Relaxed structures from a DFT study of the reaction GaH(g) + H* → GaH2* (insertion in a surface bond) at a surface N atom on H-covered InN(000-1)

They can include metastable forms and reference structures, such as a clean host or a free molecule. Learned potentials proposed many of the starting structures, and made any amorphous part.

A slab (GaH28In48N51), relaxed in r2SCAN+rVV10 with the first 45 atoms held:
128
Lattice="12.2549 0 0 -6.1275 10.6131 0 0 0 27.5" pbc="T T F"
H 3.659 0.852 6
H 9.687 2.743 6
H -1.092 3.481 6
H -2.468 4.389 6
H 3.56 6.281 6
H 5.036 7.019 6
H 3.659 7.927 6
H -2.567 9.818 6
H -1.092 10.556 6
N 4.085 0 6.337
N -2.042 3.538 6.337
N 4.085 7.075 6.337
H 10.213 0 6.707
H 1.021 1.769 6.707
H 7.149 1.769 6.707
H 4.085 3.538 6.707
H 1.021 5.307 6.707
H 7.149 5.307 6.707
H -2.043 7.075 6.707
H -5.106 8.844 6.707
H 1.021 8.844 6.707
In 4.085 0 8.457
In 10.213 0 8.457
In 1.021 1.769 8.457
In 7.149 1.769 8.457
In -2.042 3.538 8.457
In 4.085 3.538 8.457
In 1.021 5.307 8.457
In 7.149 5.307 8.457
In -2.043 7.075 8.457
In 4.085 7.075 8.457
In -5.106 8.844 8.457
In 1.021 8.844 8.457
N 2.042 0 9.145
N 8.17 0 9.145
N -1.021 1.769 9.145
N 5.106 1.769 9.145
N 2.042 3.538 9.145
N 8.17 3.538 9.145
N -1.021 5.307 9.145
N 5.106 5.307 9.145
N -4.085 7.075 9.145
N 2.042 7.075 9.145
N -1.021 8.844 9.145
N 5.106 8.844 9.145
In 2.048 0 11.305
In 8.171 0.001 11.289
In 5.105 1.766 11.306
In 11.228 1.776 11.308
In 2.042 3.539 11.289
In 8.179 3.539 11.308
In -1.025 5.298 11.307
In 5.102 5.315 11.308
In 2.051 7.074 11.308
In 8.169 7.074 11.289
In -1.024 8.849 11.305
In 5.101 8.837 11.307
N 4.085 0.001 12.017
N 10.213 0 12.002
N 1.021 1.768 11.999
N 7.15 1.77 12
N -2.042 3.538 12.031
N 4.085 3.539 12
N 1.021 5.307 12.002
N 7.148 5.306 12.002
N -2.042 7.075 11.999
N 4.085 7.076 12.031
N -5.107 8.845 11.999
N 1.021 8.844 11.999
In 1.014 1.766 14.149
In -2.038 7.068 14.149
In 1.023 8.836 14.149
In 7.14 8.845 14.149
In 4.09 0.008 14.171
In 7.149 1.779 14.152
In -2.042 3.538 14.196
In 4.093 3.543 14.152
In 1.014 5.317 14.156
In 7.141 5.294 14.156
In 4.085 7.076 14.196
In 4.097 10.612 14.155
N -1.013 1.757 14.877
N 5.112 1.778 14.865
N 2.041 3.538 14.868
N 8.16 3.537 14.88
N -1.017 5.318 14.881
N 5.111 5.297 14.88
N 2.029 7.077 14.877
N 8.169 7.074 14.868
N -1.02 8.84 14.86
N 5.114 8.854 14.88
N -4.089 10.612 14.862
N 2.043 10.612 14.868
In 5.093 1.752 17.028
In 11.193 1.833 17.045
In 2.038 3.541 17
In 2.119 7.073 17.046
In 8.163 7.064 17.001
In -1.047 8.856 17.001
In -4.058 10.599 17.003
In 2.046 10.611 17.001
In 8.25 3.535 17.05
In -1.062 5.233 17.052
In 5.064 5.375 17.05
In 5.063 8.773 17.05
N 1.024 1.757 17.669
N 7.152 1.767 17.661
N 4.08 3.543 17.661
N 10.214 3.532 17.741
N 1.015 5.311 17.674
N 7.142 5.295 17.675
N -2.045 7.07 17.666
N 4.08 7.075 17.741
N 1.01 8.841 17.667
N 7.146 8.842 17.667
N -2.042 10.61 17.674
N 4.091 10.61 17.674
H 10.199 0 18.695
H 1.033 1.76 18.692
H 7.098 1.762 18.682
H 4.101 3.489 18.682
H 1.028 5.296 18.696
H 7.151 5.31 18.696
H -2.059 7.119 18.687
H -5.065 8.845 18.688
H 1 8.847 18.69
Ga -1.988 10.566 19.698
H 4.91 1.469 19.835
